First-principles data

NbSe<sub>4</sub>Ti in P2/m was studied in rVV10, where its density of electronic states g(E) within roughly 0.4 eV on either side of the Fermi level equals 0.559 states/eV per atom and its Γ-point frequency of the computational cell's topmost phonon branch equals 287.9 cm-1.
Within r²SCAN-L, N<sub>2</sub>TiZr in C2/m is found to have a density of electronic states g(E) within roughly 0.4 eV on either side of the Fermi level of 0.456 states/eV per atom.
Within vdW-DF3-opt1, CuLiPd<sub>6</sub>Pt<sub>4</sub> in I4/mmm is found to have a density of electronic states g(E) within roughly 0.4 eV on either side of the Fermi level of 1.280 states/eV per atom.
Within DFT (r2SCAN), CrSe<sub>2</sub> in P-3m1 is found to have a density of electronic states g(E) within roughly 0.4 eV on either side of the Fermi level of 0.518 states/eV per atom, an electron spin polarization in an energy window around E<sub>F</sub> of 53.02 % and a largest single-site spin moment (m<sub>max</sub>) of 2.764 μ_B.
Within DFT (r2SCAN), LaScN2 in R3m (on the lattice of YScN2) is found to have a density of electronic states g(E) within roughly 0.4 eV on either side of the Fermi level of 0.160 states/eV per atom.
Hf<sub>3</sub>Nb<sub>5</sub>Ru<sub>4</sub> in I4/mmm was studied in DFT-LDA, where its density of electronic states g(E) within roughly 0.4 eV on either side of the Fermi level equals 0.842 states/eV per atom.
FeIr<sub>6</sub>Ru in Cmmm was studied in mBEEF (remark: not the ground state), where its density of electronic states g(E) within roughly 0.4 eV on either side of the Fermi level equals 0.832 states/eV per atom, its electron spin polarization in an energy window around E<sub>F</sub> equals 0.33 % and its largest single-site spin moment (m<sub>max</sub>) equals 3.144 μ_B.
Within DFT (r2SCAN), AgBr<sub>3</sub>I<sub>3</sub>Sr in P1 is found to have a density of electronic states g(E) within roughly 0.4 eV on either side of the Fermi level of 0.322 states/eV per atom.